First-principles data

r²SCAN predicts that orthorhombic PbInPtPd (Cmcm) has a shear modulus of 29 GPa and a Young's modulus of 81 GPa.